DFT results

With HISS, we obtain for a defect pair of a H interstitial and S at the O position (H_i–S_O) in monoclinic hafnium oxide (3-fold Hf-coordinated O site, mean distance 2.08 Å, total magnetic moment 1 μB for q = +2 and 0 μB for q = +1) (remark: it has rearranged away from the named sites; one charge is never the lowest (negative U)) a mass-weighted displacement ΔQ between the charge states (+2/+1) of 2.97 amu^½ Å and a largest displacement of an atom between the charge states (+2/+1) of 0.29 Å.